Computed values

Within r²SCAN+rVV10, In2AlAs3 (I-4m2) is found to have a LTC in the direction of easiest heat flow at 300 K from the phonon Boltzmann equation at the r2SCAN level of 20.22 W/m·K and a ΔκL/κL from natural to isotopically pure composition (r2SCAN+vdW, 300 K) of 0.14 %.
CaPb3Se4 (Cmmm) was studied in r²SCAN+rVV10, where its LTC in the direction of easiest heat flow at 300 K from the phonon Boltzmann equation at the r2SCAN level equals 1.63 W/m·K.
Within r²SCAN+rVV10, SrCdSnSe4 (Ama2) is found to have a LTC in the direction of easiest heat flow at 300 K from the phonon Boltzmann equation at the r2SCAN level of 1.25 W/m·K.
GaSiO3 (P-31m) (temperature: 300, grain: 50) was studied in r²SCAN, where its LTC in the direction of easiest heat flow at 300 K from the phonon Boltzmann equation at the r2SCAN level equals 49.47 W/m·K, its κL (avg., isotopically pure, 300 K, r2SCAN-BTE) equals 43.44 W/m·K, its four-phonon (4ph) share of scattering among the phonons responsible for heat transport at 300 K from the Peierls–Boltzmann equation in r2SCAN equals 2.7 %, its phonon MFP at 50% of cumulative κL at 300 K from the Boltzmann transport equation with r2SCAN equals 292.8 nm, its κL along a at 300 K (BTE, r2SCAN) equals 49.47 W/m·K and its κL along b at 300 K (r2SCAN, phonon BTE) equals 49.47 W/m·K.